[PBEsol] ordered Hf0.25Ti0.75S2 (R-3m): Debye temperature ΘD from the average sound velocity = 343.3 K
[PBEsol] ClO4Sb2Sc (P4/mmm): Debye temperature ΘD from the average sound velocity = 415.7 K
[HSE06] CuGa2Ta (P4/mmm): Debye temperature ΘD from the average sound velocity = 381.6 K
[PET-OMat-S (machine-learned potential)] Au3Nb2V2 (P3m1) (remark: not the ground state): Debye temperature ΘD from the average sound velocity = 274.9 K